Mn substituting for Al at the coincidence interface of Al-terminated θ-CuAl2(001) with two sheets of graphene (most compressed Al lattice site, one substitutional solute per 1.08 nm² of interface, 3:20 surface-cell coincidence, 15° rotation between lattices, graphene strain 3.5% / -0.4%) was studied in r²SCAN+rVV10 (remark: not checked against measurements; an idealized interface, with no sites tried inside the graphene), where its solute segregation energy, referenced to a substitutional site in bulk CuAl2 (negative values favour segregation) equals 0.06 eV.